{"formula": "tetrapalladium sulfide", "sg": "P-42₁c, No. 114", "expt.": "formation enthalpy = -67 kJ/mol (298 K)", "xc": "rev-vdW-DF2", "remark": "doubtful: it includes the strain energy of another functional's geometry", "formation energy per atom [eV atom⁻¹]": -0.15}
{"formula": "Fe2 Mn1 Sn3", "sg": "Cmmm, No. 65", "xc": "LAK", "remark": "doubtful: it includes the strain energy of another functional's geometry", "formation energy per atom [eV atom⁻¹]": 0.18}
{"formula": "Ga1 N4 Sb1 Si1", "sg": "R3, No. 146", "xc": "PBEsol", "formation energy per atom [eV atom⁻¹]": -0.07}
{"formula": "ordered HgS₀.₈Te₀.₂", "sg": "I-4, No. 82", "xc": "WC", "remark": "doubtful: it includes the strain energy of another functional's geometry", "formation energy per atom [eV atom⁻¹]": -0.14}
{"formula": "ZrTa2W8", "sg": "C2/m", "xc": "HSE06", "formation energy per atom [eV atom⁻¹]": 0.00}
{"formula": "Co2 Cr2 Nb3 V1", "sg": "Cmmm, No. 65", "xc": "PET-OMat-S (machine-learned potential)", "formation energy per atom [eV atom⁻¹]": -0.03}
{"formula": "AcCd2BiO6", "sg": "R3", "case": "R3 order with 50% unlike pairs", "xc": "HSE06", "formation energy per atom [eV atom⁻¹]": -1.62}
{"formula": "RhCu7", "sg": "P2/m", "xc": "PBEsol", "formation energy per atom [eV atom⁻¹]": 0.02}